Computed values

Crystal  Space group  Functional  Result
In2SrCl2Br2  #12  rVV10  ρ 3.901 g/cm³; avg. NN distance rNN 2.992 Å; cell parameter a 16.43 Å; b-axis length 4.333 Å; c 7.204 Å; cell angle beta (conventional cell) 114.5 °
Sn2Ge2Te3Se5  #1  DFT-PBEsol  ρ 5.245 g/cm³; avg. NN distance rNN 2.468 Å; cell parameter a 5.948 Å; b-axis length 5.976 Å; c 10.34 Å; mean Se–neighbor distance (2 nearest neighbors) 2.480 Å
La2YLuPSbBi2  Pm  DFT-r2SCAN  ρ 7.418 g/cm³; avg. NN distance rNN 3.078 Å; cell parameter a 7.731 Å; b-axis length 4.416 Å; c 7.754 Å; cell angle beta (conventional cell) 109.8 °
Pt10CuNi  #44  DFT-PBEsol  ρ 19.75 g/cm³; avg. NN distance rNN 2.703 Å; cell parameter a 8.149 Å; b-axis length 9.111 Å; c 4.696 Å; mean Ni–neighbor distance (12 nearest neighbors) 2.733 Å
La2Ru3Pt  R-3m  DFT-PBEsol  ρ 11.59 g/cm³; avg. NN distance rNN 2.823 Å; cell parameter a 5.296 Å; c 13.73 Å; average nearest-neighbor distance at the 6-coordinate Pt site 2.752 Å
Nb2CP2  #12  rVV10  ρ 5.985 g/cm³; avg. NN distance rNN 2.276 Å; cell parameter a 5.735 Å; b-axis length 3.227 Å; c 7.937 Å; cell angle beta (conventional cell) 101.0 °
SrAl2Se4  #97  DFT-r2SCAN  ρ 4.011 g/cm³; avg. NN distance rNN 2.526 Å; cell parameter a 7.831 Å; c 6.176 Å; average nearest-neighbor distance at the 8-coordinate Sr site 3.305 Å
InGa2Al2Sb5  I-4m2  DFT-r2SCAN  ρ 5.022 g/cm³; avg. NN distance rNN 2.686 Å; cell parameter a 4.415 Å; c 31.11 Å; average nearest-neighbor distance at the 4-coordinate Sb site 2.701 Å